First-principles data

SrSnO3 in Cmcm | DFT-r2SCAN | ω_max(Γ) of the simulation cell 679.2 cm⁻¹
ZrScAg₂Ga₂ in C2/m | PET-OMat-S (machine-learned potential) | ω_max(Γ) of the simulation cell 236.7 cm⁻¹ | ScAgGa–ZrAgGa mixing energy (P63/mmc endmembers as reference) 1.962 meV atom⁻¹
MnGa₄ in Im3̄m, at a pressure of 4 GPa | MACE-MPA-0 (machine-learned potential) | ω_max(Γ) of the simulation cell 281.0 cm⁻¹
Ti₂Pd₃ in C2/m | PET-OMat-S (machine-learned potential) | ω_max(Γ) of the simulation cell 235.2 cm⁻¹
Ba₂CrTaO₆ in Fm3̄m | DFT-PBEsol (remark: not the ground state) | ω_max(Γ) of the simulation cell 777.0 cm⁻¹ | largest on-site spin moment 2.424 μ_B
LiAgIn₂Se₄ in I4̄ | DFT-HSE06 | ω_max(Γ) of the simulation cell 314.3 cm⁻¹
Ir₄Se₃SF₄ in R3m | HSE06+D3 | ω_max(Γ) of the simulation cell 425.9 cm⁻¹ | IrSF–IrSeF mixing energy (R3m endmembers as reference) 0.056 meV atom⁻¹
TlBiO₄ in Cmmm | DFT-PBEsol (remark: doubtful: a reported test of magnetic order or of stability may not show what is said of it) | ω_max(Γ) of the simulation cell 596.8 cm⁻¹
In₂AlGaSSe₃ in Cm | HSE06+D3 | ω_max(Γ) of the simulation cell 385.6 cm⁻¹ | In₂Ga₂SSe₃–In₂Al₂SSe₃ mixing energy (Cm endmembers as reference) -4.940 meV atom⁻¹
Cd₂ZnSe₂Te in Imm2 | MACE-MPA-0 (machine-learned potential) | ω_max(Γ) of the simulation cell 183.7 cm⁻¹
K₂Ba₂GaBO₆ in Cm | DFT-r2SCAN | ω_max(Γ) of the simulation cell 1212 cm⁻¹
SnPbGe₂CSi₃ in Pm | DFT-PBEsol | ω_max(Γ) of the simulation cell 848.1 cm⁻¹
rhombohedral perovskite KNbO₃ | MACE-MPA-0+D3(BJ) (machine-learned potential) | ω_max(Γ) of the simulation cell 878.8 cm⁻¹
In₃Ga₃S₃Te₂Se in P31m | r²SCAN+D3(BJ) | ω_max(Γ) of the simulation cell 284.8 cm⁻¹ | InGaSSe–InGaSTe mixing energy (P3m1 endmembers as reference) -1.085 meV atom⁻¹
Fr2TlInI3Br in Pm | DFT-PBEsol | ω_max(Γ) of the simulation cell 73.39 cm⁻¹ | Fr₂Tl₂I₃Br–Fr₂In₂I₃Br mixing energy (Pm endmembers as reference) -0.211 meV atom⁻¹
ScAl2F9 in P-3m1 | r²SCAN+D3(BJ)-ATM | ω_max(Γ) of the simulation cell 743.0 cm⁻¹ | AlF₃–ScF₃ mixing energy (Pm3̄m endmembers as reference) 5.183 meV atom⁻¹